Calculated properties

| Formula | Space group | Method | Density of states within about 0.4 eV of the Fermi level [states/eV per atom] | Largest spin moment on one atom [μB] | Largest orbital moment on one atom, in size [μB] |
|---|---|---|---|---|---|
| MnFe$_{15}$ | Pm$\bar{3}$m | PBEsol+SOC | 1.153 | 2.294 | 0.053 |